Simulation summary

Crystal; Space group; System; Method; Remark; Workfunction [eV]
Co2NbMg; -; thin film exposing the (110) face, film thickness ~11 Å; HSEsol; doubtful; 4.3
tetragonal PtCoW2(100) surface; I4/mmm; 5.6 Å thick layer; BLYP; -; 4.3
orthorhombic In2ZnPdPt2Hf3(010) surface; Amm2; 6.4 Å thick layer; HSE03; -; 4.3
monoclinic YLa2Mg(100) surface; C2/m; 7.8 Å thick layer; HISS; -; 3.0
tetragonal Bi2CoLa4(100) surface; I4/mmm; 12.4 Å thick layer; DFT (PBEsol); -; 3.0
orthorhombic AlGa2Ca(001) surface; Pnma; 5.6 Å thick layer; DFT (PBEsol); -; 3.8
CuAg2Mg; -; thin film exposing the (110) face, film thickness ~11 Å; DFT (r2SCAN); -; 4.3
monoclinic Y8C4Bi(110) surface; C2/m; 3.5 Å thick layer; optB88-vdW; -; 1.7
Rh3NiB2; C2/m; (100) surface, 5.5 Å film; N12; -; 4.4
TiNb2Ga4; I4/mmm; (101) surface, 12.6 Å film; DFT (PBEsol); -; 4.5
tetragonal Rh2PrSi2(100) surface; I4/mmm; 4.0 Å thick layer; PBEsol+U+SOC; -; 4.1
tetragonal NiCoMo2(100) surface; I4/mmm; 7.4 Å thick layer; DFT (LDA); -; 4.7
LaNiSnSi; Cmcm; (001) surface, 4.3 Å film; DFT (r2SCAN); -; 4.1
monoclinic Nb2Hf2C3(001) surface; C2/m; 16.0 Å thick layer; DFT (r2SCAN); -; 3.6
CaZn2Al2; -; (100) film, about 8 Å thick; DFT (PBEsol); doubtful; 4.0
hexagonal BiSnTi4N2(11-20) surface; P-6m2; 8.0 Å thick layer; r²SCAN+SOC; -; 3.8